DFT results

Crystal; Case; Method; Remark; Result
InGaZnO4 (R3m) with B on 6.25% of the Ga sites (7.7×10²⁰ cm⁻³); crystal with Ga and Zn in separate layers, periodic array of neutral dopants, at the undoped r2SCAN lattice, site symmetry m, no spin-orbit coupling; TASK on r²SCAN geometries; "not checked against measurements; the valence band edge is ill-defined"; "calculated centre of gravity of the impurity band in the band gap above the top of the valence band 0.28 eV; calculated E_bottom(in-gap impurity band) − EV 0.26 eV; calculated in-gap impurity band top (VBM = 0) 0.31 eV; filling fraction of the dopant-induced band in the gap 100 %; percentage boron character of the dopant-induced band in the gap 0.0 %; weight of the in-gap impurity band on the neighbors of B 28 %"
rutile GeO2 (P42/mnm) with Ce on 2.08% of the Ge sites (7.5×10²⁰ cm⁻³); periodic array of neutral dopants, at the undoped r2SCAN lattice, site symmetry mmm, no spin-orbit coupling; TASK on r²SCAN geometries; "not checked against measurements; another form is close in energy, and other methods may prefer it"; "calculated centre of gravity of the impurity band in the band gap above the top of the valence band 3.05 eV; calculated E_bottom(in-gap impurity band) − EV 2.84 eV; calculated in-gap impurity band top (VBM = 0) 3.19 eV; filling fraction of the dopant-induced band in the gap 0.0 %; percentage cerium character of the dopant-induced band in the gap 98 %; weight of the in-gap impurity band on the neighbors of Ce 2 %"
3C-SiC (space group F-43m) doped with 3.0×10²¹ cm⁻³ Mg occupying 6.25% of the C sites; non-SOC calculation, ordered array of charge-neutral dopants, undoped r2SCAN cell parameters, dopant point group 3m; HSE06 on r²SCAN geometries; "not checked against measurements; another form is close in energy, and other methods may prefer it"; "calculated centre of gravity of the impurity band in the band gap above the top of the valence band 1.65 eV; calculated E_bottom(in-gap impurity band) − EV 1.36 eV; calculated in-gap impurity band top (VBM = 0) 1.98 eV; filling fraction of the dopant-induced band in the gap 100 %; percentage magnesium character of the dopant-induced band in the gap 4 %; weight of the in-gap impurity band on the neighbors of Mg 41 %"